Computed values

At the DFT (r2SCAN) level, sodium incorporated on the potassium sublattice in SnZnKCs (Amm2) (substituted fraction x = 1/8) shows a substitution energy E<sub>sub</sub> of 0.30 eV.
According to hybrid DFT (HSE06), HfLiScSe<sub>4</sub> (Imma) has a volume of 24.1 A^3/atom.
According to hybrid DFT (HSE06), the (10-10) facet of RhHfAs (P-62m) (5.7 Å thick layer) has a calculated E<sub>gap</sub> of 0.00 eV.
At the DFT (r2SCAN) level, the (010) facet of VTi<sub>2</sub>Si<sub>3</sub> (Amm2) (5.6 Å thick layer) shows an average DOS within approximately ±0.2 eV of the Fermi level of 0.688 states/eV per atom.
At the MS-PBEl level, the (110) facet of CdLi<sub>2</sub>Sb (Fm-3m) (9.5 Å thick layer) shows an E<sub>vac</sub> − E<sub>F</sub> of 3.46 eV.
At the DFT (r2SCAN) level, a neutral Ga-on-In antisite (site 2 of 2) in InGaSb2 (R3m) (32-atom cell) shows an average outward displacement of the defect's nearest neighbors of -0.119 Å and a largest displacement magnitude among host-lattice atoms of 0.159 Å.
According to DFT (PBEsol), a neutral vacant rhodium site (site 1 of 4) in GaRh<sub>8</sub>Y<sub>3</sub> (Cm) (36-atom supercell) has an average DOS within approximately ±0.4 eV of the Fermi level of 0.883 states/eV per atom.
According to PET-MAD-S 1.6 (machine-learned potential), neutral antisite phosphorus on the gallium sublattice (site 3 of 4) in Ga<sub>2</sub>NP (Cm) (supercell size: 32 atoms, reference: pure elements) has an E<sub>form</sub> of 2.01 eV.
According to DFT (r2SCAN), the (010) surface of IrRh (Pmmn) (11.4 Å film) has an E<sub>vac</sub> − E<sub>F</sub> of 5.39 eV.
According to DFT (PBEsol), AgCaGe<sub>2</sub> (Pnma) (remark: without LO-TO splitting) has a highest phonon wavenumber at q = 0 (without LO–TO splitting) of 241 1/cm.
According to HSE03, CrMoNb<sub>6</sub> (I4/mmm) has an average DOS within approximately ±0.4 eV of the Fermi level of 0.970 states/eV per atom.
At the DFT (PBEsol) level, La2Au3AgAl4 (P-4m2) shows an average DOS within approximately ±0.4 eV of the Fermi level of 0.552 states/eV per atom.